Simulation summary

| Compound | Symmetry | Functional | Result |
|---|---|---|---|
| Cs2PdI2Cl4 | I4/mmm, No. 139 | r2SCAN meta-GGA | temperature coefficient of the valence band edge at room temperature (fixed lattice) 0.41 meV/K; zero-point renormalization of the valence band maximum at fixed lattice parameters 53 meV; VBM renormalization at room temperature without thermal expansion 157 meV |
| In3GaN4 | Cm | r2SCAN meta-GGA | temperature coefficient of the valence band edge at room temperature (fixed lattice) 0.12 meV/K; zero-point renormalization of the valence band maximum at fixed lattice parameters 60 meV; VBM renormalization at room temperature without thermal expansion 84 meV |
| MgCdSi2As4 | I-4, No. 82 | r2SCAN meta-GGA | temperature coefficient of the valence band edge at room temperature (fixed lattice) 0.16 meV/K; zero-point renormalization of the valence band maximum at fixed lattice parameters 28 meV; VBM renormalization at room temperature without thermal expansion 60 meV |
| Cu2InBS4 | I-4, No. 82 | r2SCAN meta-GGA | temperature coefficient of the valence band edge at room temperature (fixed lattice) 0.11 meV/K; zero-point renormalization of the valence band maximum at fixed lattice parameters 39 meV; VBM renormalization at room temperature without thermal expansion 58 meV |
| GaAl3O6 | R-3, No. 148 | r2SCAN meta-GGA | temperature coefficient of the valence band edge at room temperature (fixed lattice) 0.32 meV/K; zero-point renormalization of the valence band maximum at fixed lattice parameters 423 meV; VBM renormalization at room temperature without thermal expansion 464 meV |
| AgCu2PS4 | Pmn21, No. 31 | r2SCAN meta-GGA | temperature coefficient of the valence band edge at room temperature (fixed lattice) -0.02 meV/K; zero-point renormalization of the valence band maximum at fixed lattice parameters 19 meV; VBM renormalization at room temperature without thermal expansion 10 meV |
| 3C-SiC | - | r2SCAN meta-GGA | temperature coefficient of the valence band edge at room temperature (fixed lattice) 0.11 meV/K; zero-point renormalization of the valence band maximum at fixed lattice parameters 120 meV; VBM renormalization at room temperature without thermal expansion 136 meV |
| MgZn2O3 | Cc | r2SCAN meta-GGA | temperature coefficient of the conduction band edge at room temperature (fixed lattice) -0.19 meV/K; zero-point renormalization of the conduction band minimum at fixed lattice parameters -103 meV; fixed-lattice ΔE_CBM(300 K) -134 meV |
| corundum-type Mg4Nb2O9 | - | r2SCAN meta-GGA | temperature coefficient of the conduction band edge at room temperature (fixed lattice) -0.25 meV/K; zero-point renormalization of the conduction band minimum at fixed lattice parameters -311 meV; fixed-lattice ΔE_CBM(300 K) -340 meV |
| BaGa2Se4 | Cccm | r2SCAN meta-GGA | temperature coefficient of the conduction band edge at room temperature (fixed lattice) -0.17 meV/K; zero-point renormalization of the conduction band minimum at fixed lattice parameters -40 meV; fixed-lattice ΔE_CBM(300 K) -74 meV |
| alpha-SrSiO3 | C2/c | r2SCAN meta-GGA | temperature coefficient of the conduction band edge at room temperature (fixed lattice) -0.38 meV/K; zero-point renormalization of the conduction band minimum at fixed lattice parameters -217 meV; fixed-lattice ΔE_CBM(300 K) -279 meV |
| CaIn2O4 | Fd-3m, No. 227 | r2SCAN meta-GGA | temperature coefficient of the conduction band edge at room temperature (fixed lattice) -0.24 meV/K; zero-point renormalization of the conduction band minimum at fixed lattice parameters -121 meV; fixed-lattice ΔE_CBM(300 K) -158 meV |